{"formula": "trigonal GeBi2Ga2Te7", "sg": "P3m1, trigonal", "xc": "r2SCAN+rVV10", "average volume per atom [Å³ per atom]": 30.3}